Simulation summary

monoclinic GaInO$_{3}$ (space group Cm, no. 8) by GGA-PBEsol -> average distance from In to its 4 nearest neighbors 2.090 angstrom
orthorhombic Ga$_{2}$AlInP$_{4}$ (space group P222$_{1}$, no. 17), (2+2) SL by GGA-PBE -> average distance from In to its 4 nearest neighbors 2.542 angstrom
monoclinic AlInGaP$_{3}$ (space group Pc, no. 7), (2+2) SL by GGA-PBEsol -> average distance from In to its 4 nearest neighbors 2.515 angstrom, average distance from Al to its 4 nearest neighbors 2.366 angstrom
InGaAl2AsP2Sb (space group Pm), 3 + 3 superlattice by GGA-PBEsol -> average distance from In to its 4 nearest neighbors 2.604 angstrom, average distance from Ga to its 4 nearest neighbors 2.481 angstrom
InGaAl2As3Sb (space group P1), 1 + 1 superlattice by GGA-PBEsol -> average distance from In to its 4 nearest neighbors 2.665 angstrom
InGaAl4P2As4 (space group Pmm2), 2 + 2 superlattice by GGA-PBE -> average distance from In to its 4 nearest neighbors 2.598 angstrom